Computed values

Within HSEsol, monoclinic Mg8Hg8Zn16TeSe31 (Cm, #8) is found to have an atomic volume of 24.9 Å3/atom. rhombohedral ordered Mg0.8Zn0.2Se (R3m, #160) was studied in r2SCAN, where its atomic volume equals 25.6 Å3/atom. cubic MgS (F-43m, #216) was studied in the study of doping limits (r2SCAN, against HSE06's band edges), where its n-type Fermi-level limit below EC equals -0.62 eV and its p-type pinning level E_pin − E_VBM equals 0.57 eV. The (110) surface of Hf4NiRh (F-43m) (no spin) was studied in r2SCAN, where its surface energy σ equals 2.08 J/m2. SrAu2O4 (I41/a) was studied in r2SCAN+U, where its crystallographic density Dx equals 9.22 g cm⁻³ and its E_hull (compound itself excluded from the hull) equals -220 meV atom⁻¹. The (001) surface plane of tetragonal Be2SnSiP4 (I-4, #82) was studied in r2SCAN, where its surface energy σ equals 1.22 J/m2. Within r2SCAN, cubic CuNi2Te4 (Fd-3m, #227) is found to have a crystallographic density Dx of 7.28 g cm⁻³, an E_hull (compound itself excluded from the hull) of 7 meV atom⁻¹, an E_coh per atom of 3.37 eV per atom and a D(EF) of 0.51 per eV per atom. Within HSE06, Cu2MgGeSe4 (I-42m) is found to have an E_form of -0.62 eV per atom.